Computed values

Task: estimate the r2SCAN result for Sn-119 Mossbauer data on SnNi2Y2 (space group P4/mbm).
Answer: isomeric shift of Sn referred to CaSnO3 or SnO2 1.74 mm/s, quadrupole splitting ΔEQ of Sn -0.80 mm/s, Vzz(Sn) 9.66 ×10²¹ V/m² and tin electric field gradient (EFG) asymmetry parameter 0.00

Q: What does r2SCAN give for Sn-119 Mossbauer data on SnNi8Sc3 (space group P3m1)?
A: The isomeric shift of Sn referred to CaSnO3 or SnO2 is 1.54 mm/s, the quadrupole splitting ΔEQ of Sn is 0.14 mm/s, the Vzz(Sn) is -1.73 ×10²¹ V/m² and the tin electric field gradient (EFG) asymmetry parameter is 0.00.

Q: What does r2SCAN give for Sn-119 Mossbauer data on Sn2Ga3FeSc3 (space group P-62m)?
A: The isomeric shift of Sn referred to CaSnO3 or SnO2 is 1.80 mm/s, the quadrupole splitting ΔEQ of Sn is 0.94 mm/s, the Vzz(Sn) is -11.4 ×10²¹ V/m² and the tin electric field gradient (EFG) asymmetry parameter is 0.00.

Task: estimate the r²SCAN+rVV10 result for Sn-119 Mossbauer data on SnZn2Cl6 (space group C2/c).
Answer: isomeric shift of Sn referred to CaSnO3 or SnO2 4.18 mm/s, quadrupole splitting ΔEQ of Sn 0.60 mm/s, Vzz(Sn) -6.94 ×10²¹ V/m² and tin electric field gradient (EFG) asymmetry parameter 0.54

Q: What does r2SCAN give for Sn-119 Mossbauer data on SnMg2Sr (space group P4/nmm)?
A: The isomeric shift of Sn referred to CaSnO3 or SnO2 is 1.81 mm/s, the quadrupole splitting ΔEQ of Sn is -0.85 mm/s, the Vzz(Sn) is 10.2 ×10²¹ V/m² and the tin electric field gradient (EFG) asymmetry parameter is 0.00.

Task: estimate the r²SCAN+rVV10 result for the 119Sn Mössbauer spectrum of Ca2SnS4 (space group Pnma).
Answer: isomeric shift of Sn referred to CaSnO3 or SnO2 1.25 mm/s, quadrupole splitting ΔEQ of Sn 0.34 mm/s, Vzz(Sn) -3.92 ×10²¹ V/m² and tin electric field gradient (EFG) asymmetry parameter 0.44

Q: What does r2SCAN give for the 119Sn Mössbauer spectrum of YbPtSn (space group P-62m)?
A: The isomeric shift of Sn referred to CaSnO3 or SnO2 is 1.74 mm/s, the quadrupole splitting ΔEQ of Sn is -0.52 mm/s, the Vzz(Sn) is 5.76 ×10²¹ V/m² and the tin electric field gradient (EFG) asymmetry parameter is 0.78.

Q: What does r2SCAN give for the 119Sn Mössbauer spectrum of SrSn3O4 (space group P-62c)?
A: The isomeric shift of Sn referred to CaSnO3 or SnO2 is 2.43 mm/s, the quadrupole splitting ΔEQ of Sn is 2.43 mm/s, the Vzz(Sn) is -28.6 ×10²¹ V/m² and the tin electric field gradient (EFG) asymmetry parameter is 0.40.

Q: What does r2SCAN give for Sn-119 Mossbauer data on SnIn2Ni9 (space group P4/mmm)?
A: The isomeric shift of Sn referred to CaSnO3 or SnO2 is 1.40 mm/s, the quadrupole splitting ΔEQ of Sn is 0.01 mm/s, the Vzz(Sn) is -0.148 ×10²¹ V/m² and the tin electric field gradient (EFG) asymmetry parameter is 0.00.

Q: What does r2SCAN give for Sn-119 Mossbauer data on SnAuU (space group P6_3/mmc)?
A: The isomeric shift of Sn referred to CaSnO3 or SnO2 is 1.72 mm/s, the quadrupole splitting ΔEQ of Sn is 0.32 mm/s, the Vzz(Sn) is -3.75 ×10²¹ V/m² and the tin electric field gradient (EFG) asymmetry parameter is 0.31.

Task: estimate the r²SCAN+rVV10 result for Sn-119 Mossbauer data on Sn2CaBaCl8 (space group P-1).
Answer: isomeric shift of Sn referred to CaSnO3 or SnO2 3.99 mm/s, quadrupole splitting ΔEQ of Sn 0.77 mm/s, Vzz(Sn) -9.25 ×10²¹ V/m² and tin electric field gradient (EFG) asymmetry parameter 0.26

Task: estimate the r2SCAN result for Sn-119 Mossbauer data on SnRu4Ta3 (space group Pmmm).
Answer: isomeric shift of Sn referred to CaSnO3 or SnO2 1.29 mm/s, quadrupole splitting ΔEQ of Sn -0.53 mm/s, Vzz(Sn) 5.99 ×10²¹ V/m² and tin electric field gradient (EFG) asymmetry parameter 0.65

Task: estimate the r2SCAN result for the 119Sn Mössbauer spectrum of InAlSn (space group F-43m).
Answer: isomeric shift of Sn referred to CaSnO3 or SnO2 2.51 mm/s and quadrupole splitting ΔEQ of Sn 0.00 mm/s

Task: estimate the r2SCAN result for Sn-119 Mossbauer data on SnCr4GeN2 (space group P-6m2).
Answer: isomeric shift of Sn referred to CaSnO3 or SnO2 1.88 mm/s, quadrupole splitting ΔEQ of Sn 1.85 mm/s, Vzz(Sn) -22.3 ×10²¹ V/m² and tin electric field gradient (EFG) asymmetry parameter 0.00

Q: What does r2SCAN give for the 119Sn Mössbauer spectrum of Hf4Ni15Sn (space group P4/mmm)?
A: The isomeric shift of Sn referred to CaSnO3 or SnO2 is 1.38 mm/s, the quadrupole splitting ΔEQ of Sn is -0.15 mm/s, the Vzz(Sn) is 1.76 ×10²¹ V/m² and the tin electric field gradient (EFG) asymmetry parameter is 0.00.

Q: What does r2SCAN give for the 119Sn Mössbauer spectrum of Nb6VSn (space group Pm-3)?
A: The isomeric shift of Sn referred to CaSnO3 or SnO2 is 1.46 mm/s and the quadrupole splitting ΔEQ of Sn is 0.00 mm/s.

Q: What does r2SCAN give for Sn-119 Mossbauer data on SnAlGa5 (space group P4/mmm)?
A: The isomeric shift of Sn referred to CaSnO3 or SnO2 is 2.53 mm/s, the quadrupole splitting ΔEQ of Sn is 0.16 mm/s, the Vzz(Sn) is -1.98 ×10²¹ V/m² and the tin electric field gradient (EFG) asymmetry parameter is 0.00.

Task: estimate the r2SCAN result for Sn-119 Mossbauer data on SnLaBa (space group I4/mmm).
Answer: isomeric shift of Sn referred to CaSnO3 or SnO2 1.90 mm/s, quadrupole splitting ΔEQ of Sn 0.39 mm/s, Vzz(Sn) -4.67 ×10²¹ V/m² and tin electric field gradient (EFG) asymmetry parameter 0.00

Q: What does r2SCAN give for the 119Sn Mössbauer spectrum of Au8Sn2Si (space group C2/m)?
A: The isomeric shift of Sn referred to CaSnO3 or SnO2 is 2.44 mm/s, the quadrupole splitting ΔEQ of Sn is -0.50 mm/s, the Vzz(Sn) is 5.88 ×10²¹ V/m² and the tin electric field gradient (EFG) asymmetry parameter is 0.35.

Q: What does r²SCAN+rVV10 give for Sn-119 Mossbauer data on Sn3SrCs4Se9 (space group R3)?
A: The isomeric shift of Sn referred to CaSnO3 or SnO2 is 1.54 mm/s, the quadrupole splitting ΔEQ of Sn is -0.91 mm/s, the Vzz(Sn) is 9.83 ×10²¹ V/m² and the tin electric field gradient (EFG) asymmetry parameter is 0.85.

Task: estimate the r²SCAN+rVV10 result for Sn-119 Mossbauer data on SnTl2Rb2Br6 (space group C2/m).
Answer: isomeric shift of Sn referred to CaSnO3 or SnO2 4.21 mm/s, quadrupole splitting ΔEQ of Sn -0.03 mm/s, Vzz(Sn) 0.40 ×10²¹ V/m² and tin electric field gradient (EFG) asymmetry parameter 0.07

Q: What does r2SCAN give for Sn-119 Mossbauer data on SnPd2Y (space group P6_3/mmc)?
A: The isomeric shift of Sn referred to CaSnO3 or SnO2 is 1.63 mm/s, the quadrupole splitting ΔEQ of Sn is -1.38 mm/s, the Vzz(Sn) is 16.6 ×10²¹ V/m² and the tin electric field gradient (EFG) asymmetry parameter is 0.00.

Q: What does r2SCAN give for Sn-119 Mossbauer data on Ir2SnNa2S6 (space group C2/m)?
A: The isomeric shift of Sn referred to CaSnO3 or SnO2 is 1.74 mm/s, the quadrupole splitting ΔEQ of Sn is -0.78 mm/s, the Vzz(Sn) is 9.14 ×10²¹ V/m² and the tin electric field gradient (EFG) asymmetry parameter is 0.42.

Q: What does r2SCAN give for Sn-119 Mossbauer data on Sn2Sc6Sb (space group P-62m)?
A: The isomeric shift of Sn referred to CaSnO3 or SnO2 is 1.74 mm/s, the quadrupole splitting ΔEQ of Sn is -0.51 mm/s, the Vzz(Sn) is 6.16 ×10²¹ V/m² and the tin electric field gradient (EFG) asymmetry parameter is 0.00.

Q: What does r2SCAN give for the 119Sn Mössbauer spectrum of Sc4Ru2RhSn (space group R-3m)?
A: The isomeric shift of Sn referred to CaSnO3 or SnO2 is 1.69 mm/s, the quadrupole splitting ΔEQ of Sn is 0.03 mm/s, the Vzz(Sn) is -0.33 ×10²¹ V/m² and the tin electric field gradient (EFG) asymmetry parameter is 0.00.

Task: estimate the r²SCAN+rVV10 result for Sn-119 Mossbauer data on SnTe (space group Cmcm).
Answer: isomeric shift of Sn referred to CaSnO3 or SnO2 3.38 mm/s, quadrupole splitting ΔEQ of Sn 0.80 mm/s, Vzz(Sn) -9.68 ×10²¹ V/m² and tin electric field gradient (EFG) asymmetry parameter 0.04

Task: estimate the r2SCAN result for Sn-119 Mossbauer data on Sn2Ag (space group I4/mmm).
Answer: isomeric shift of Sn referred to CaSnO3 or SnO2 2.83 mm/s, quadrupole splitting ΔEQ of Sn -0.14 mm/s, Vzz(Sn) 1.66 ×10²¹ V/m² and tin electric field gradient (EFG) asymmetry parameter 0.00

Q: What does r²SCAN+rVV10 give for Sn-119 Mossbauer data on SnCs2O2 (space group P2_12_12_1)?
A: The isomeric shift of Sn referred to CaSnO3 or SnO2 is 1.89 mm/s, the quadrupole splitting ΔEQ of Sn is 2.03 mm/s, the Vzz(Sn) is -24.1 ×10²¹ V/m² and the tin electric field gradient (EFG) asymmetry parameter is 0.35.

Task: estimate the r2SCAN result for Sn-119 Mossbauer data on SnPd5 (space group C2/m).
Answer: isomeric shift of Sn referred to CaSnO3 or SnO2 1.46 mm/s, quadrupole splitting ΔEQ of Sn 0.18 mm/s, Vzz(Sn) -2.15 ×10²¹ V/m² and tin electric field gradient (EFG) asymmetry parameter 0.15

Q: What does r²SCAN+rVV10 give for Sn-119 Mossbauer data on zero-dimensional perovskite SnCs4Br6?
A: The isomeric shift of Sn referred to CaSnO3 or SnO2 is 4.21 mm/s, the quadrupole splitting ΔEQ of Sn is 0.04 mm/s, the Vzz(Sn) is -0.46 ×10²¹ V/m² and the tin electric field gradient (EFG) asymmetry parameter is 0.00.

Q: What does r2SCAN give for Sn-119 Mossbauer data on SnNiSc (space group Pnma)?
A: The isomeric shift of Sn referred to CaSnO3 or SnO2 is 1.61 mm/s, the quadrupole splitting ΔEQ of Sn is -0.98 mm/s, the Vzz(Sn) is 11.8 ×10²¹ V/m² and the tin electric field gradient (EFG) asymmetry parameter is 0.15.

Q: What does r2SCAN give for Sn-119 Mossbauer data on SnCuPdNi (space group F-43m)?
A: The isomeric shift of Sn referred to CaSnO3 or SnO2 is 1.34 mm/s and the quadrupole splitting ΔEQ of Sn is 0.00 mm/s.